polar orthorhombic zirconium(IV) oxide, Se_O, Wyckoff site 4a, neighbours Zr: 3, O: 1, mean distance 2.23 Å, each chemical potential equal to the energy per atom of the pure element by r2SCAN with HSE06 band edges (remark: not checked against measurements) → defect formation energy at mid-gap 6.51 eV, ground-state defect charge for E_F − E_V = E_g/2 0.00 e
an isolated pair of neutral K atoms, lowest electronic state found, relative to the separate atoms by scalar-relativistic MP2 (remark: not checked against measurements) → interaction energy ΔE_int at 1.1 Å 70.63 eV, interaction energy ΔE_int at 1.2 Å 51.34 eV, interaction energy ΔE_int at 1.3 Å 37.40 eV, interaction energy ΔE_int at 1.4 Å 27.39 eV, interaction energy ΔE_int at 1.5 Å 20.01 eV, interaction energy ΔE_int at 1.6 Å 14.53 eV
otherwise H-passivated (110) surface of Si, band of the Si-H stretch of SiH3 bonded to Si (2 modes per cell) at the reacting site after the step Si2H6(g) → Si2H5* + H* (at two bonded surface atoms (bare Ge and bare Ge)), cell covering 1.3 square nanometres by r2SCAN+rVV10 (remark: the product may have lower forms) → mean internuclear distance r of the bonds taking part in the stretch 1.486 Å, longitudinal interatomic force constant (Cartesian IFC) of the bond 16.6 eV/Å²
interstitial C at the Σ7 (321)[-111] symmetric tilt grain boundary in CsCl-type RuAl, Γ = 1/1.00 atoms/nm² by RPBE (remark: not checked against measurements) → solute-induced change in the work of separation per solute atom in the Rice-Wang model, lowest-energy site on either fracture surface (negative = embrittling) -0.41 eV
bare C54-TiSi2(001), reaction Hf(NMe2)4 → C8H23HfN4* + H* (by C-H scission; Hf(NMe2)4 = tetrakis(dimethylamido)hafnium) at a full inhibitor layer of 3-hexyne (bound by hexyne → C6H9* + H*; 2.6 per nm²), less one molecule per cell,, 1.57 nm² cell, gas at 10 Pa by transition-state theory on rev-vdW-DF2//r2SCAN+rVV10 (remark: not checked against measurements; from a constrained structure, not a true saddle; the slab has a lower form; with estimated vibrations) → Arrhenius activation energy for reaction from the adsorbed state (250 °C) 1.19 eV, log10 k_fwd (k_fwd in s⁻¹, adsorbed reactant) at 250 °C 1.6, log10(k_rev/s⁻¹) at 250 °C 1.6, log10 of the reaction probability at 250 °C -7.3
the gas-phase dissociative electron attachment e⁻ + SiF2ClBr → SiF2Br + Cl⁻ by CCSD(T)//ωB97X-D3(BJ) (remark: not checked against measurements) → thermodynamic threshold (T = 0 K) 1.35 eV
gas-phase dissociative electron attachment e⁻ + ZnMe(nBu) → Zn(nBu)⁻ + CH3 by r2SCAN-D4//ωB97X-D3(BJ) (remark: not checked against measurements) → thermodynamic threshold (T = 0 K) 2.19 eV
gaseous BMeI2, name: diiodo(methyl)borane by r2SCAN-D4//ωB97X-D3(BJ) (remark: not checked against measurements) → IP_ad (cation rearranges during geometry optimization) 8.88 eV, electron affinity at the fixed neutral geometry 0.44 eV, adiabatic electron affinity (AEA) 0.93 eV, anion vertical electron detachment energy (VEDE) 1.73 eV
hydrogenated amorphous silicon nitride (a-SiN:H, 20 at.% H, Si44N62H26 supercell), one Xe atom by transition-state theory on r2SCAN+rVV10 (remark: not checked against measurements; the glass is a bond-switching model; uncertain by an order of magnitude or more; a real film may be far more permeable) → log10 of the permeation coefficient in mol/(m·s·Pa) (low-pressure limit, 25 °C, median of 5 cells) -115.3, log10 of the permeation coefficient in mol/(m·s·Pa) (low-pressure limit, 200 °C, median of 5 cells) -78.2, log10 of the permeation coefficient in mol/(m·s·Pa) (low-pressure limit, 400 °C, median of 5 cells) -59.3
vacancy-compensated Y-doped Pca2₁ ZrO2, Y on 6.25% of cation sites and vacancies on 1.56% of O sites, epitaxially strained to the (001) plane of the polar phase at +3% biaxial strain, in its own lowest-energy orientation, single Zr30Y2O63 SQS by DFT (PBEsol) (remark: not checked against measurements) → energy relative to the polar o-phase (Pca2_1) film -22.0 meV per formula unit
wurtzite aluminium nitride, Pb_Al, net charge +1 e by DFT (PBEsol) (remark: from a small supercell, whose images affect the defect strongly) → interatomic separation r(Pb-N) for the 3 N atoms closest to Pb 2.11 Å, k_stretch(Pb–N) for the 3 nearest N atoms 12.1 eV/Å², 4th shortest Pb–N interatomic distance 2.14 Å, spring constant along the line from lead to the 4th closest nitrogen atom 10.1 eV/Å²
α-cristobalite SiO2(101) surface with 4.9 single silanols/nm², etch step (*O)SiF3 + H2(g) → *OH + SiHF3(g) (H2 breaking the last Si-O back bond; once the site has reacted with 2 HF), computational cell spanning 1.63 nm² in the surface plane by RPBE//r2SCAN+rVV10 (remark: not checked against measurements) → ΔE_ads prior to reaction (< 0 when bound) 0.11 eV, energy of the separated products relative to the separated reactants 0.64 eV, reaction energy before product desorption (relative to isolated reactants) 0.89 eV, energy required to desorb the volatile reaction product -0.25 eV